Computed values

Compound  Case  Method  Remark  Result
uncovered (110) surface of SnO2 with the rutile structure  ordered monolayer of the carboxylic acid C7HF5O2 (R-COOH → RCOO* + H*, R = pentafluorophenyl, H* on a surface anion), grafting density 1.86 molecules/nm², 2 per simulation cell  r2SCAN+rVV10 on rev-vdW-DF2 geometries  not checked against measurements; sensitive to the slab's thickness  grafting energy per molecule from the vapour onto the ungrafted surface (favourable when negative) -3.31 eV
bare (111)-oriented gold surface  ordered monolayer of the alkyne C6H10 (R-C≡CH → RCC* + ½ H2, R = butyl), grafting density 4.58 molecules/nm², 1 per simulation cell  rev-vdW-DF2  not checked against measurements; without the herringbone reconstruction  grafting energy per molecule from the vapour onto the ungrafted surface (favourable when negative) -0.08 eV; area-normalized reaction energy with respect to the uncoated substrate and the vapor (negative values favorable) -0.4 eV/nm²; work function Φ of the uncoated substrate 5.44 eV
uncovered (110) surface of TiO2 with the rutile structure  ordered monolayer of the phosphonic acid C12H24F3O3P (R-PO(OH)2 → RPO3H* + H*, R = 12,12,12-trifluorododecyl, H* on a surface anion), grafting density 3.92 molecules/nm², 3 per simulation cell  optB88-vdW on rev-vdW-DF2 geometries  not checked against measurements; sensitive to the slab's thickness; not every molecule is bonded to the surface; protons moved, so the layer isn't quite the equation's product  grafting energy per molecule from the vapour onto the ungrafted surface (favourable when negative) -3.64 eV
unmodified RuAl (110) surface  ordered monolayer of the phosphonic acid C11H26NO3P (R-PO(OH)2 → RPO3H* + ½ H2, R = 11-aminoundecyl), grafting density 3.99 molecules/nm², 1 per simulation cell  BEEF-vdW on rev-vdW-DF2 geometries  not checked against measurements; r2SCAN+rVV10's magnetism here may be an artefact  grafting energy per molecule from the vapour onto the ungrafted surface (favourable when negative) -2.19 eV; work function Φ of the uncoated substrate 4.90 eV